DFT results

Within PBEsol, Si: silicon with 1 As and 1 B added, and 1 Si removed, in charge state +1, structure 96c257 is found to have an E − E_initial of -0.38 eV.